Relaxed structures from a DFT study of interstitial Si in GaAlSb2 (P-4m2)

They can include metastable forms and reference structures, such as a clean host or a free molecule. Learned potentials proposed many of the starting structures, and made any amorphous part.

A periodic cell (Al12Ga12Sb24Si, charge +2), relaxed in HSE06 with forces of up to 0.10 eV/Å left:
49
Lattice="-4.3383 -8.6766 -6.1288 4.3383 -8.6766 6.1288 -8.6766 4.3383 6.1288" pbc="T T T"
Al -6.504 -6.555 -3.057
Al -2.162 -10.943 -2.989
Al -2.175 -6.438 -2.984
Sb -6.369 -4.336 -1.615
Sb -2.176 -13.102 -1.48
Sb -6.53 -8.682 -1.501
Sb -2.189 -8.701 -1.519
Sb -2.172 -4.271 -1.484
Ga -8.516 -4.317 -0.101
Ga -4.382 -8.695 0.031
Ga -4.32 -4.337 0.056
Sb 0.02 -15.194 1.523
Sb -4.328 -10.872 1.531
Sb 0.006 -10.843 1.498
Sb -8.69 -6.503 1.505
Sb -4.342 -6.521 1.53
Sb -0.039 -6.524 1.523
Si -10.827 -4.347 1.488
Sb -4.338 -2.168 1.549
Sb 0.018 -2.188 1.54
Sb -8.699 -2.143 1.52
Al -2.15 -10.813 3.038
Al -6.501 -10.795 3.056
Al -6.506 -6.468 3.064
Al -2.187 -6.519 3.083
Al -6.509 -2.19 3.073
Al -2.173 -2.156 3.092
Sb 2.071 -8.685 4.541
Sb -6.478 -12.991 4.594
Sb -2.164 -8.688 4.611
Sb -6.51 -8.642 4.577
Sb -6.486 -4.333 4.604
Sb -2.154 -4.342 4.585
Sb -6.534 -0.012 4.582
Ga 4.224 -8.69 6.043
Ga -8.65 -8.665 6.112
Ga -4.351 -8.631 6.102
Ga -0.023 -4.359 6.148
Ga -8.649 -4.339 6.111
Ga -4.312 -4.326 6.123
Ga -8.659 -0.029 6.133
Ga -4.384 -0.035 6.112
Ga -0.028 -8.683 6.168
Sb -4.316 -6.488 7.656
Sb 0.008 -6.513 7.674
Sb -4.338 -2.174 7.668
Al -6.504 -6.513 9.158
Al -2.159 -6.524 9.206
Al -6.528 -2.178 9.161

A periodic cell (Al12Ga12Sb24Si, charge +1, net moment 1 μB), relaxed in HSE06:
49
Lattice="-4.3383 -8.6766 -6.1288 4.3383 -8.6766 6.1288 -8.6766 4.3383 6.1288" pbc="T T T"
Al -2.248 -10.899 -3.082
Al -6.515 -6.556 -3.053
Sb -6.436 -4.348 -1.591
Sb -2.172 -13.056 -1.521
Sb -6.536 -8.703 -1.519
Sb -2.203 -8.695 -1.538
Sb -2.198 -4.327 -1.534
Ga -4.388 -8.699 0.02
Ga -8.7 -8.645 0.016
Ga -0.04 -4.452 -0.027
Ga -4.338 -4.349 0.018
Ga -8.542 -4.232 -0.004
Ga -0.105 -0.135 -0.019
Sb -0.002 -15.239 1.514
Sb -4.332 -10.876 1.531
Sb 0.009 -10.891 1.481
Sb -0.017 -6.579 1.501
Sb -8.674 -6.451 1.542
Sb -4.348 -6.518 1.519
Sb -0.098 -2.324 1.52
Sb -4.337 -2.178 1.517
Sb -8.581 -2.032 1.521
Si -10.897 -4.301 1.555
Al -2.145 -10.841 3.034
Al -2.172 -6.511 3.048
Al 2.155 -6.513 3.044
Al -10.78 -2.115 3.044
Al -6.495 -10.793 3.082
Al -6.492 -6.459 3.088
Al -2.225 -2.211 3.099
Al -6.451 -2.117 3.09
Sb 2.114 -8.691 4.548
Sb -6.47 -12.974 4.644
Sb -2.137 -8.675 4.564
Sb -6.466 -8.635 4.605
Sb -2.176 -4.371 4.616
Sb -6.478 -4.295 4.599
Sb -6.524 0.024 4.632
Ga -8.647 -8.715 6.091
Ga -0.01 -8.684 6.139
Ga -4.272 -8.57 6.109
Ga -8.658 -4.388 6.09
Ga -0.005 -4.364 6.138
Ga -4.328 -4.297 6.157
Sb -4.313 -6.451 7.682
Sb -0.001 -6.523 7.667
Sb -4.328 -2.129 7.677
Al -6.513 -6.525 9.164
Al -2.152 -6.495 9.234

A periodic cell (Al12Ga12Sb24Si), relaxed in HSE06 with forces of up to 0.18 eV/Å left:
49
Lattice="-4.3383 -8.6766 -6.1288 4.3383 -8.6766 6.1288 -8.6766 4.3383 6.1288" pbc="T T T"
Al -6.359 -6.278 -3.226
Al -2.255 -10.884 -3.089
Sb -6.107 -8.351 -1.69
Sb -2.073 -8.709 -1.562
Sb -2.18 -13.024 -1.533
Sb -2.215 -4.37 -1.509
Sb -6.519 -4.258 -1.533
Ga -8.197 -8.282 -0.146
Ga -8.721 -4.345 -0.052
Ga -4.333 -12.993 0.026
Ga -4.152 -8.608 0.033
Ga -4.364 -4.278 0.019
Ga -0.018 -0.044 0.021
Ga -0.131 -4.305 0.127
Sb 0.104 -15.125 1.389
Sb 0.002 -10.86 1.519
Sb -4.346 -10.806 1.517
Sb -0.063 -6.533 1.54
Sb -4.329 -6.444 1.532
Sb -8.668 -2.247 1.519
Sb -8.699 -6.425 1.565
Sb -4.373 -2.122 1.576
Sb -0.172 -2.143 1.645
Al -6.571 -10.867 2.991
Al -6.5 -6.498 3.049
Al 2.158 -10.898 3.085
Al -2.172 -10.776 3.067
Al 2.029 -6.563 3.15
Al -2.2 -6.435 3.109
Al -10.835 -2.184 3.051
Al -6.528 -2.207 3.13
Al -2.392 -2.015 3.333
Sb -6.486 -8.69 4.507
Sb -6.551 -13.041 4.554
Sb 2.137 -8.738 4.633
Sb -2.175 -8.621 4.609
Sb -6.462 -4.399 4.646
Sb -2.198 -4.302 4.689
Sb -6.669 -0.053 4.686
Si -4.649 -1.684 5.27
Ga -8.624 -8.625 6.033
Ga -4.353 -8.804 6.108
Ga -8.63 -4.364 6.138
Ga -0.018 -8.672 6.151
Ga -4.343 -4.625 6.249
Sb -4.308 -6.759 7.746
Sb 0.046 -6.493 7.665
Sb -4.527 -2.456 7.739
Al -2.096 -6.581 9.238

A periodic cell (Al12Ga12Sb24Si, charge -1, net moment 1 μB), relaxed in HSE06 with forces of up to 0.13 eV/Å left:
49
Lattice="-4.3383 -8.6766 -6.1288 4.3383 -8.6766 6.1288 -8.6766 4.3383 6.1288" pbc="T T T"
Si -4.338 -7.792 -3.976
Al -2.264 -10.794 -3.1
Al -6.433 -6.656 -3.075
Al -2.241 -6.571 -3.12
Sb -2.215 -12.975 -1.617
Sb -2.125 -4.381 -1.559
Sb -6.599 -8.746 -1.456
Sb -2.161 -8.668 -1.506
Sb -6.542 -4.421 -1.55
Ga -4.326 -4.331 -0.073
Ga -4.316 -13.033 0.005
Ga -4.363 -8.682 -0.016
Ga -0.007 -4.359 0.005
Ga -8.676 -4.35 0.012
Sb 0.022 -10.661 1.442
Sb -0.046 -2.196 1.443
Sb -4.301 -10.853 1.507
Sb -8.728 -6.513 1.549
Sb -4.325 -6.481 1.475
Sb 0.009 -6.46 1.538
Sb -8.732 -2.17 1.507
Sb -4.347 -2.195 1.507
Sb 0.008 -13.828 1.984
Al -6.48 -10.864 3.026
Al -2.118 -10.91 3.037
Al -6.492 -6.442 2.989
Al -6.53 -2.147 3.031
Al -2.179 -6.534 3.058
Al 2.154 -6.543 3.093
Al -2.165 -2.187 3.054
Sb -6.414 -8.631 4.46
Sb -6.491 -13.008 4.574
Sb -2.156 -8.725 4.572
Sb 2.16 -8.723 4.579
Sb -2.156 -4.361 4.589
Sb -6.497 -4.306 4.57
Sb -6.515 -0.004 4.599
Ga -8.635 -8.369 5.811
Ga -8.68 -12.963 6.074
Ga -4.327 -8.681 6.111
Ga 0.007 -8.703 6.119
Ga -4.331 -4.355 6.114
Ga -8.662 -4.189 6.102
Ga -4.396 -0.043 6.206
Sb -4.316 -6.522 7.646
Sb 0.061 -6.54 7.641
Sb -4.362 -2.222 7.691
Al -6.512 -6.546 9.161
Al -2.123 -6.512 9.184

A periodic cell (Al12Ga12Sb24Si, charge -2), relaxed in HSE06 with forces of up to 0.12 eV/Å left:
49
Lattice="-4.3383 -8.6766 -6.1288 4.3383 -8.6766 6.1288 -8.6766 4.3383 6.1288" pbc="T T T"
Si -4.306 -9.496 -4.028
Al -2.307 -10.62 -3.149
Al -6.437 -6.496 -3.064
Sb -2.202 -4.361 -1.638
Sb -2.107 -12.813 -1.509
Sb -6.555 -8.617 -1.452
Sb -6.467 -4.298 -1.545
Sb -2.089 -8.611 -1.437
Ga -4.31 -12.945 -0.024
Ga -4.317 -8.606 0.001
Ga -8.645 -4.301 -0.021
Ga -4.288 -4.312 -0.005
Ga -0.002 -12.973 0.054
Ga -8.688 -8.596 0.098
Sb 0.02 -15.167 1.451
Sb -4.325 -10.777 1.538
Sb 0.008 -6.667 1.496
Sb -4.335 -6.455 1.548
Sb -8.634 -2.142 1.527
Sb -4.218 -2.137 1.491
Sb 0.036 -10.862 1.568
Sb -8.741 -6.411 1.57
Sb 0.055 -3.545 1.994
Al -10.859 -2.213 3.02
Al -6.4 -2.168 3.018
Al -1.994 -1.997 2.967
Al -6.504 -10.768 3.058
Al -2.156 -10.774 3.085
Al 2.185 -10.782 3.105
Al -6.522 -6.451 3.073
Al -2.133 -6.381 3.069
Al 2.105 -6.324 3.104
Sb -6.466 -12.965 4.542
Sb -6.414 0.007 4.519
Sb -6.509 -8.62 4.621
Sb -2.152 -8.58 4.596
Sb 2.174 -8.562 4.555
Sb -6.45 -4.303 4.621
Sb -2.186 -4.192 4.61
Ga -8.672 -0.294 5.841
Ga -4.321 -8.639 6.137
Ga 0.035 -8.629 6.122
Ga -8.616 -4.445 6.152
Ga -4.292 -4.299 6.202
Sb 0.063 -6.445 7.631
Sb -4.327 -6.489 7.697
Sb -4.387 -2.109 7.716
Al -2.105 -6.47 9.16
Ga -4.326 -4.393 12.158

A periodic cell (Al12Ga12Sb24Si, charge +4), relaxed in HSE06:
49
Lattice="-4.3383 -8.6766 -6.1288 4.3383 -8.6766 6.1288 -8.6766 4.3383 6.1288" pbc="T T T"
Al -6.5 -6.501 -3.118
Sb -2.159 -8.595 -1.657
Sb -2.172 -4.389 -1.698
Sb -6.549 -8.671 -1.632
Sb -6.561 -4.34 -1.618
Sb -2.165 -12.992 -1.537
Ga -4.46 -8.72 -0.051
Ga -8.727 -4.333 -0.087
Ga -4.447 -4.324 -0.079
Al -2.198 -6.484 0.075
Sb -8.677 -6.485 1.429
Sb -8.686 -2.163 1.435
Sb -4.325 -2.175 1.437
Sb -0.047 -2.173 1.444
Sb 0.016 -15.188 1.455
Sb -4.309 -10.864 1.466
Sb -0.024 -10.854 1.463
Sb -4.428 -6.52 1.536
Sb 0.057 -6.52 1.529
Al -10.858 -6.624 2.911
Si -10.835 -2.163 2.882
Al -6.502 -10.841 2.974
Al -2.168 -10.832 3.018
Al -6.506 -2.183 2.974
Al -2.195 -2.193 3.014
Al -6.665 -6.504 3.131
Al -2.191 -6.522 3.131
Sb -6.507 -13.003 4.496
Sb -6.495 -8.707 4.532
Sb -6.445 -4.304 4.532
Sb -6.446 -0.012 4.473
Sb -2.175 -8.714 4.578
Sb 2.167 -8.677 4.592
Sb -2.163 -4.322 4.562
Ga -8.56 0 6.026
Ga -8.63 -8.663 6.063
Ga -0.01 -8.661 6.087
Ga -4.365 -8.643 6.069
Ga -8.567 -4.36 6.063
Ga -4.318 -4.356 6.102
Ga -0.007 -4.353 6.088
Ga -4.348 -0.012 6.078
Sb -4.299 -6.521 7.604
Sb 0.03 -6.509 7.59
Sb -4.328 -2.171 7.573
Al -6.491 -6.373 9.047
Al -2.131 -6.493 9.126
Al -6.361 -2.156 9.251
Ga -4.287 -4.349 12.178

A periodic cell (Al12Ga12Sb24Si, charge +3, net moment 1 μB), relaxed in HSE06:
49
Lattice="-4.3383 -8.6766 -6.1288 4.3383 -8.6766 6.1288 -8.6766 4.3383 6.1288" pbc="T T T"
Al -6.503 -6.498 -3.112
Sb -2.165 -8.664 -1.671
Sb -2.176 -4.36 -1.665
Sb -6.54 -8.677 -1.633
Sb -6.556 -4.327 -1.614
Sb -2.155 -12.998 -1.547
Ga -4.426 -8.721 -0.076
Ga -8.722 -4.339 -0.082
Ga -4.436 -4.309 -0.069
Al -2.18 -6.521 0.054
Sb -8.673 -6.506 1.419
Sb -8.703 -2.163 1.444
Sb -0.033 -2.172 1.449
Sb 0.023 -15.191 1.468
Sb -4.317 -10.859 1.454
Sb -0.008 -10.85 1.474
Sb -4.433 -6.512 1.526
Sb 0.069 -6.509 1.55
Sb -4.348 -2.16 1.45
Al -10.843 -6.611 2.911
Si -10.839 -2.168 2.922
Al -6.501 -10.838 2.977
Al -2.173 -10.829 3.006
Al -6.522 -2.168 2.993
Al -2.191 -2.18 2.995
Al -6.65 -6.511 3.108
Al -2.195 -6.512 3.112
Sb -6.506 -13.004 4.5
Sb -6.507 -8.704 4.54
Sb -6.465 -4.312 4.532
Sb -2.163 -4.312 4.549
Sb -6.472 -0.001 4.498
Sb -2.179 -8.705 4.57
Sb 2.177 -8.689 4.585
Ga -8.639 -8.665 6.084
Ga -0.009 -8.663 6.079
Ga -4.365 -8.645 6.067
Ga -8.592 -4.359 6.071
Ga -4.317 -4.342 6.082
Ga -0.003 -4.348 6.074
Ga -8.59 0.013 6.053
Ga -4.34 -0.018 6.062
Sb -4.294 -6.506 7.584
Sb 0.029 -6.505 7.583
Sb -4.325 -2.171 7.576
Al -2.133 -6.497 9.123
Al -6.474 -6.405 9.053
Al -6.367 -2.169 9.243
Ga -4.287 -4.355 12.187

A periodic cell (Al12Ga12Sb24Si, charge +2), relaxed in DD-RSH-CAM:
49
Lattice="-4.3383 -8.6766 -6.1288 4.3383 -8.6766 6.1288 -8.6766 4.3383 6.1288" pbc="T T T"
Al -6.504 -6.555 -3.057
Al -2.163 -10.943 -2.989
Al -2.175 -6.438 -2.983
Sb -6.368 -4.336 -1.624
Sb -2.176 -13.102 -1.489
Sb -6.53 -8.682 -1.51
Sb -2.189 -8.701 -1.528
Sb -2.172 -4.271 -1.492
Ga -8.516 -4.317 -0.101
Ga -4.382 -8.695 0.031
Ga -4.32 -4.337 0.056
Sb 0.019 -15.194 1.532
Sb -4.328 -10.873 1.54
Sb 0.006 -10.843 1.507
Sb -8.69 -6.503 1.514
Sb -4.342 -6.521 1.539
Sb -0.039 -6.524 1.532
Si -10.827 -4.347 1.488
Sb 0.018 -2.188 1.549
Sb -8.7 -2.143 1.528
Sb -4.338 -2.168 1.558
Al -2.15 -10.813 3.038
Al -6.502 -10.795 3.056
Al -6.506 -6.468 3.064
Al -2.188 -6.519 3.082
Al -6.509 -2.19 3.073
Al -2.173 -2.155 3.092
Sb 2.071 -8.685 4.532
Sb -6.478 -12.99 4.585
Sb -2.163 -8.688 4.602
Sb -6.51 -8.642 4.568
Sb -6.486 -4.332 4.595
Sb -2.154 -4.342 4.577
Sb -6.533 -0.012 4.574
Ga 4.224 -8.69 6.043
Ga -8.65 -8.665 6.112
Ga -4.351 -8.631 6.102
Ga -0.023 -4.359 6.148
Ga -8.648 -4.339 6.11
Ga -4.312 -4.326 6.123
Ga -8.658 -0.029 6.134
Ga -4.384 -0.035 6.111
Ga -0.027 -8.683 6.168
Sb -4.316 -6.488 7.665
Sb 0.007 -6.513 7.682
Sb -4.338 -2.174 7.676
Al -6.504 -6.513 9.157
Al -2.159 -6.524 9.206
Al -6.528 -2.178 9.161

A periodic cell (Al12Ga12Sb24Si, charge +1, net moment 1 μB), relaxed in DD-RSH-CAM:
49
Lattice="-4.3383 -8.6766 -6.1288 4.3383 -8.6766 6.1288 -8.6766 4.3383 6.1288" pbc="T T T"
Al -2.248 -10.901 -3.08
Al -6.514 -6.558 -3.054
Sb -6.433 -4.348 -1.601
Sb -2.172 -13.058 -1.526
Sb -6.537 -8.704 -1.525
Sb -2.205 -8.694 -1.546
Sb -2.2 -4.323 -1.539
Ga -4.388 -8.7 0.02
Ga -8.7 -8.643 0.018
Ga -0.04 -4.453 -0.026
Ga -4.339 -4.35 0.019
Ga -8.539 -4.231 -0.006
Ga -0.104 -0.137 -0.021
Sb -0.001 -15.243 1.519
Sb -4.333 -10.877 1.536
Sb 0.008 -10.894 1.485
Sb -0.019 -6.582 1.506
Sb -4.349 -6.52 1.526
Sb -8.676 -6.448 1.548
Sb -0.098 -2.323 1.529
Sb -4.338 -2.178 1.523
Sb -8.582 -2.033 1.527
Si -10.895 -4.302 1.557
Al -2.145 -10.841 3.032
Al -2.173 -6.511 3.047
Al -10.78 -2.113 3.045
Al -6.495 -10.792 3.083
Al -6.494 -6.458 3.089
Al -2.226 -2.212 3.099
Al -6.451 -2.114 3.09
Sb 2.114 -8.69 4.54
Sb -6.469 -12.971 4.64
Sb -2.135 -8.676 4.557
Sb -6.464 -8.633 4.599
Sb -2.176 -4.371 4.611
Sb -6.477 -4.292 4.593
Sb -6.524 0.027 4.627
Ga -8.645 -8.72 6.092
Ga -0.01 -8.684 6.14
Ga -4.27 -8.569 6.109
Ga -8.659 -4.391 6.087
Ga -0.005 -4.365 6.138
Ga -4.328 -4.297 6.158
Sb -4.313 -6.45 7.69
Sb -0.001 -6.523 7.674
Sb -4.327 -2.127 7.683
Al -6.514 -6.524 9.162
Al -2.151 -6.492 9.236
Al -6.522 -2.174 9.17

A periodic cell (Al12Ga12Sb24Si), relaxed in DD-RSH-CAM:
49
Lattice="-4.3383 -8.6766 -6.1288 4.3383 -8.6766 6.1288 -8.6766 4.3383 6.1288" pbc="T T T"
Al -6.357 -6.27 -3.231
Al -2.261 -10.886 -3.089
Sb -6.105 -8.347 -1.702
Sb -2.073 -8.711 -1.568
Sb -2.18 -13.025 -1.538
Sb -2.211 -4.371 -1.515
Sb -6.518 -4.255 -1.537
Ga -8.197 -8.287 -0.147
Ga -8.723 -4.352 -0.052
Ga -4.333 -12.994 0.026
Ga -4.152 -8.609 0.035
Ga -4.362 -4.276 0.02
Ga -0.017 -0.046 0.023
Ga -0.128 -4.302 0.129
Sb 0.108 -15.123 1.388
Sb 0.001 -10.861 1.527
Sb -4.349 -10.808 1.524
Sb -0.064 -6.533 1.544
Sb -4.331 -6.443 1.538
Sb -8.667 -2.252 1.526
Sb -8.708 -6.432 1.573
Sb -4.375 -2.121 1.584
Sb -0.179 -2.142 1.656
Al -6.576 -10.865 2.988
Al -6.505 -6.498 3.046
Al 2.159 -10.897 3.085
Al -2.174 -10.773 3.067
Al -2.2 -6.43 3.11
Al -10.835 -2.185 3.051
Al -6.529 -2.207 3.133
Al 2.026 -6.561 3.15
Al -2.391 -2.013 3.334
Sb -6.553 -13.038 4.546
Sb -6.483 -8.689 4.497
Sb 2.139 -8.738 4.628
Sb -2.175 -8.617 4.603
Sb -6.459 -4.403 4.64
Sb -2.2 -4.297 4.686
Sb -6.658 -0.051 4.689
Si -4.646 -1.699 5.261
Ga -8.622 -8.621 6.028
Ga -4.354 -8.808 6.107
Ga -8.628 -4.365 6.138
Ga -0.017 -8.671 6.151
Ga -4.343 -4.626 6.254
Sb 0.047 -6.493 7.671
Sb -4.53 -2.444 7.742
Sb -4.304 -6.764 7.757
Al -2.091 -6.581 9.242

A periodic cell (Al12Ga12Sb24Si, charge -1, net moment 1 μB), relaxed in DD-RSH-CAM:
49
Lattice="-4.3383 -8.6766 -6.1288 4.3383 -8.6766 6.1288 -8.6766 4.3383 6.1288" pbc="T T T"
Si -4.337 -7.798 -3.959
Al -2.268 -10.794 -3.1
Al -6.434 -6.658 -3.075
Al -2.239 -6.572 -3.122
Sb -2.219 -12.978 -1.623
Sb -6.543 -4.425 -1.557
Sb -2.125 -4.383 -1.567
Sb -6.602 -8.749 -1.461
Sb -2.164 -8.669 -1.511
Ga -4.326 -4.331 -0.075
Ga -4.317 -13.033 0.008
Ga -4.366 -8.681 -0.016
Ga -8.676 -4.35 0.013
Ga -0.005 -4.356 0.003
Sb 0.02 -10.664 1.448
Sb -0.05 -2.186 1.445
Sb -4.299 -10.851 1.511
Sb -4.323 -6.478 1.481
Sb 0.007 -6.457 1.545
Sb -8.73 -2.169 1.512
Sb -4.348 -2.196 1.513
Sb -8.73 -6.513 1.557
Sb 0.008 -13.827 1.992
Al -6.478 -10.865 3.023
Al -2.117 -10.913 3.038
Al -6.492 -6.442 2.986
Al -6.53 -2.146 3.031
Al -2.18 -6.535 3.06
Al 2.153 -6.545 3.094
Al -2.166 -2.187 3.053
Sb -6.408 -8.633 4.45
Sb -6.489 -13.007 4.568
Sb -2.156 -8.727 4.566
Sb 2.161 -8.725 4.574
Sb -2.154 -4.36 4.583
Sb -6.496 -4.307 4.562
Sb -6.513 -0.002 4.592
Ga -8.633 -8.371 5.804
Ga -8.678 -12.947 6.074
Ga -4.325 -8.681 6.112
Ga 0.007 -8.704 6.119
Ga -4.33 -4.356 6.113
Ga -8.66 -4.187 6.1
Ga -4.398 -0.044 6.21
Sb 0.062 -6.541 7.647
Sb -4.316 -6.521 7.653
Sb -4.362 -2.226 7.699
Al -6.513 -6.547 9.161
Al -2.122 -6.51 9.183

A periodic cell (Al12Ga12Sb24Si, charge -2), relaxed in DD-RSH-CAM with forces of up to 0.10 eV/Å left:
49
Lattice="-4.3383 -8.6766 -6.1288 4.3383 -8.6766 6.1288 -8.6766 4.3383 6.1288" pbc="T T T"
Si -4.306 -9.492 -4.017
Al -2.306 -10.618 -3.146
Al -6.436 -6.496 -3.063
Sb -2.206 -4.36 -1.648
Sb -6.465 -4.298 -1.551
Sb -2.106 -12.808 -1.514
Sb -6.556 -8.618 -1.457
Sb -2.088 -8.607 -1.441
Ga -4.31 -12.945 -0.025
Ga -4.318 -8.607 0.001
Ga -8.644 -4.3 -0.023
Ga -4.288 -4.315 -0.002
Ga 0 -12.978 0.054
Ga -8.688 -8.597 0.103
Sb 0.018 -15.178 1.452
Sb -4.326 -10.778 1.543
Sb 0.005 -6.665 1.502
Sb -8.634 -2.143 1.534
Sb -4.218 -2.137 1.496
Sb 0.035 -10.866 1.576
Sb -4.336 -6.458 1.557
Sb -8.742 -6.409 1.576
Sb 0.055 -3.546 1.999
Al -10.86 -2.213 3.017
Al -6.398 -2.166 3.017
Al -1.997 -1.997 2.967
Al -6.504 -10.767 3.056
Al -2.159 -10.772 3.086
Al 2.185 -10.778 3.107
Al -6.524 -6.451 3.073
Al -2.134 -6.378 3.071
Al 2.102 -6.318 3.106
Sb -6.465 -12.965 4.533
Sb 2.173 -8.557 4.549
Sb -6.409 0.012 4.512
Sb -6.508 -8.62 4.615
Sb -2.153 -8.578 4.59
Sb -6.446 -4.301 4.614
Sb -2.187 -4.188 4.603
Ga -8.672 -0.295 5.833
Ga -4.321 -8.641 6.138
Ga 0.034 -8.628 6.122
Ga -8.612 -4.448 6.151
Ga -4.292 -4.301 6.205
Sb 0.066 -6.444 7.635
Sb -4.329 -6.492 7.705
Sb -4.39 -2.112 7.725
Al -2.103 -6.468 9.155
Ga -4.326 -4.408 12.155

A periodic cell (Al12Ga12Sb24Si, charge +4), relaxed in DD-RSH-CAM:
49
Lattice="-4.3383 -8.6766 -6.1288 4.3383 -8.6766 6.1288 -8.6766 4.3383 6.1288" pbc="T T T"
Al -6.497 -6.499 -3.117
Sb -2.159 -8.598 -1.663
Sb -2.172 -4.385 -1.704
Sb -6.548 -8.671 -1.638
Sb -6.56 -4.338 -1.624
Sb -2.166 -12.99 -1.543
Ga -4.456 -8.718 -0.052
Ga -8.727 -4.331 -0.089
Ga -4.444 -4.328 -0.08
Al -2.198 -6.485 0.076
Sb -8.678 -6.481 1.435
Sb -8.687 -2.162 1.441
Sb -4.325 -2.177 1.44
Sb 0.016 -15.188 1.46
Sb -4.307 -10.863 1.471
Sb -0.026 -10.854 1.468
Sb -4.431 -6.521 1.546
Sb 0.057 -6.52 1.54
Sb -0.05 -2.175 1.451
Al -10.859 -6.622 2.912
Si -10.835 -2.163 2.884
Al -6.501 -10.841 2.971
Al -2.168 -10.832 3.018
Al -6.506 -2.183 2.972
Al -2.198 -2.194 3.014
Al -6.667 -6.503 3.132
Al -2.192 -6.523 3.128
Sb -6.507 -13.001 4.488
Sb -6.493 -8.709 4.523
Sb -6.445 -4.303 4.527
Sb -6.445 -0.012 4.465
Sb -2.175 -8.714 4.573
Sb 2.166 -8.676 4.587
Sb -2.163 -4.323 4.555
Ga -8.561 -0.003 6.025
Ga -8.629 -8.664 6.062
Ga -0.011 -8.661 6.088
Ga -4.365 -8.644 6.069
Ga -8.569 -4.359 6.063
Ga -4.318 -4.359 6.102
Ga -0.008 -4.353 6.089
Ga -4.348 -0.011 6.078
Sb -4.298 -6.523 7.612
Sb 0.032 -6.509 7.597
Sb -4.329 -2.172 7.578
Al -6.492 -6.373 9.047
Al -2.129 -6.493 9.126
Al -6.36 -2.156 9.251
Ga -4.286 -4.35 12.179

A periodic cell (Al12Ga12Sb24Si, charge +3, net moment 1 μB), relaxed in DD-RSH-CAM:
49
Lattice="-4.3383 -8.6766 -6.1288 4.3383 -8.6766 6.1288 -8.6766 4.3383 6.1288" pbc="T T T"
Al -6.5 -6.497 -3.111
Sb -2.164 -8.666 -1.677
Sb -2.175 -4.357 -1.671
Sb -2.156 -12.996 -1.552
Sb -6.539 -8.677 -1.639
Sb -6.554 -4.325 -1.62
Ga -4.423 -8.719 -0.077
Ga -8.722 -4.338 -0.084
Ga -4.433 -4.313 -0.068
Al -2.181 -6.521 0.054
Sb -8.673 -6.504 1.423
Sb -8.705 -2.162 1.449
Sb 0.023 -15.192 1.475
Sb -4.316 -10.858 1.458
Sb -0.01 -10.848 1.48
Sb -4.436 -6.514 1.535
Sb -4.349 -2.162 1.454
Sb -0.036 -2.175 1.454
Sb 0.069 -6.509 1.561
Al -10.845 -6.61 2.909
Si -10.839 -2.168 2.925
Al -6.5 -10.838 2.973
Al -2.173 -10.828 3.006
Al -6.524 -2.167 2.991
Al -2.193 -2.18 2.995
Al -6.653 -6.511 3.11
Al -2.197 -6.512 3.109
Sb -6.507 -13.002 4.491
Sb -6.507 -8.706 4.533
Sb -6.465 -4.31 4.525
Sb -2.163 -4.312 4.542
Sb -6.472 -0.001 4.491
Sb -2.179 -8.704 4.564
Sb 2.176 -8.69 4.581
Ga -8.638 -8.665 6.084
Ga -0.01 -8.663 6.08
Ga -4.365 -8.646 6.067
Ga -8.593 -4.356 6.072
Ga -4.317 -4.344 6.081
Ga -0.004 -4.348 6.074
Ga -8.591 0.009 6.053
Ga -4.34 -0.018 6.062
Sb -4.292 -6.508 7.592
Sb 0.032 -6.505 7.59
Sb -4.326 -2.172 7.581
Al -2.131 -6.496 9.124
Al -6.474 -6.406 9.052
Al -6.366 -2.169 9.246
Ga -4.286 -4.355 12.188

A periodic cell (Al12Ga12Sb24Si), relaxed in HSE06 with forces of up to 0.12 eV/Å left:
49
Lattice="-4.3383 -8.6766 -6.1288 4.3383 -8.6766 6.1288 -8.6766 4.3383 6.1288" pbc="T T T"
Al -6.448 -6.595 -3.126
Sb -2.212 -12.859 -1.663
Sb -2.189 -8.607 -1.587
Sb -6.287 -4.389 -1.639
Sb -6.495 -8.713 -1.528
Sb -2.122 -4.341 -1.514
Ga -8.401 -4.309 -0.104
Ga -4.303 -13.008 -0.017
Ga -8.661 -8.662 0.009
Ga -4.308 -8.648 -0.015
Ga -4.245 -4.343 0.024
Ga -0.41 -0.515 0.11
Si -11.38 -4.036 0.838
Sb 0.046 -15.022 1.429
Sb 0.009 -10.854 1.461
Sb -4.285 -10.818 1.482
Sb -8.669 -6.453 1.466
Sb -4.337 -6.502 1.533
Sb -8.64 -2.161 1.49
Sb -4.375 -2.176 1.54
Sb 0.007 -6.612 1.556
Sb -0.264 -2.574 1.703
Al -10.959 -6.284 2.834
Al -2.125 -10.855 3.037
Al -6.451 -10.694 2.991
Al -10.836 -2.112 2.993
Al 2.123 -10.879 3.077
Al -2.18 -6.529 3.084
Al -6.522 -6.434 3.051
Al 2.183 -6.438 3.09
Al -6.522 -2.11 3.086
Al -2.352 -2.302 3.238
Sb -6.226 -12.83 4.495
Sb 2.039 -8.676 4.546
Sb -2.188 -8.706 4.603
Sb -6.486 -8.589 4.582
Sb -6.511 -4.288 4.605
Sb -6.493 0.049 4.633
Sb -2.239 -4.444 4.731
Ga -8.726 -8.582 5.98
Ga -8.7 -4.361 6.091
Ga -8.668 -0.172 6.128
Ga -4.338 -8.652 6.15
Ga -0.062 -8.667 6.168
Ga -4.405 -4.379 6.221
Sb -4.358 -6.527 7.733
Sb 0.002 -6.492 7.676
Sb -4.334 -2.154 7.67
Al -2.166 -6.439 9.256
